Calculated properties

| Formula | Case | Functional | Remark | Forward barrier Ea,fwd, referenced to the adsorbed reactant [eV] | ETS − E(separately adsorbed products) [eV] |
|---|---|---|---|---|---|
| reaction HCl* → Cl* + H* on Si-terminated CoSi2(111) precovered with 8.1 Cl per nm² | 1.12 nm² cell | r2SCAN+rVV10//rev-vdW-DF2 | the same calculation in rev-vdW-DF2 missed its lab check on clean surfaces' barriers; the surface itself rearranges; the barrier may be too high, as the path starts above the reactants' lowest state | 1.83 | 1.43 |